Calculated properties

compound  symmetry  system  theory  remark  result
rhombohedral Mg2IrInO6  R3  point defect Ni_Ir, site fraction 1/4  optB88-vdW  not the ground state  computed maximum bandgap in the neighbourhood of the Fermi energy 0.201 eV; computed energy gap between occupied and unoccupied states 0.000 eV
tetragonal MgCd2HgTe4  I-42m  point defect Ga_Hg, site fraction 1/4  DFT-LDA  doubtful  computed maximum bandgap in the neighbourhood of the Fermi energy 0.414 eV